Computed values

According to r2SCAN+rVV10, HfTi₂Te₆ (hafnium titanium telluride) (P-31m) (remark: doubtful: the average over energy may be far from the value at the Fermi level itself, and can even change the other way) has a density of states within about 0.2 eV of the Fermi level of 0.401 states/eV per atom. At the optPBE-vdW level, the Ti-Nb compound TiNb₄ (I4/m) shows a density of states within about 0.2 eV of the Fermi level of 1.627 states/eV per atom. At the AM05 level, Cs2BiF6 (Fm-3m) (remark: doubtful: the average over energy may be far from the value at the Fermi level itself, and can even change the other way) shows a density of states within about 0.2 eV of the Fermi level of 0.546 states/eV per atom. At the HSEsol level, MnP-type MoAs shows a density of states within about 0.2 eV of the Fermi level of 0.335 states/eV per atom. According to r²SCAN, MoOBr₂ (C2/m) has a density of states within about 0.2 eV of the Fermi level of 0.385 states/eV per atom. According to PBEsol, the Pt-Cu-Al compound Pt₃CuAl₂ (P3m1) has a density of states within about 0.2 eV of the Fermi level of 0.439 states/eV per atom, a shear modulus (Hill average) of 59.37 GPa, a Young's modulus (Hill average) of 161.3 GPa, an elastic constant C11 of 256.6 GPa, an elastic constant C12 of 154.8 GPa and an elastic constant C13 of 137.1 GPa. According to vdW-DF, the Co-Ag-Sn compound CoAgSn₂ (P-3m1) has a density of states within about 0.2 eV of the Fermi level of 0.844 states/eV per atom, a mean Fermi velocity of 4.374 10⁵ m/s, a shear modulus (Hill average) of 24.41 GPa, a Young's modulus (Hill average) of 65.09 GPa, an elastic constant C11 of 92.98 GPa and an elastic constant C12 of 48.85 GPa. According to r²SCAN, V4Si2CN (P-3m1) has a density of states within about 0.2 eV of the Fermi level of 0.673 states/eV per atom, a shear modulus (Hill average) of 113.5 GPa, a Young's modulus (Hill average) of 290.6 GPa, an elastic constant C11 of 313.5 GPa, an elastic constant C12 of 137.9 GPa and an elastic constant C13 of 185.4 GPa. At the LDA level, LaNiAs₂ (lanthanum nickel arsenide) (P4/nmm) shows a density of states within about 0.2 eV of the Fermi level of 0.735 states/eV per atom. According to rVV10, the Ag-Au-In compound AgAuIn₈ (C222) (remark: doubtful) has a density of states within about 0.2 eV of the Fermi level of 0.398 states/eV per atom. According to OFR2, the V-Au compound VAu (P4/mmm) (+3% uniaxial strain along [001], other dimensions held) has a density of states within about 0.2 eV of the Fermi level of 1.184 states/eV per atom, a mean Fermi velocity of 3.495 10⁵ m/s, an energy relative to the unstrained cell of 9.565 meV/atom and a uniaxial stress, positive in tension of 7.280 GPa. At the mTASK level, Hf2Ag (Cmmm) shows a density of states within about 0.2 eV of the Fermi level of 1.043 states/eV per atom.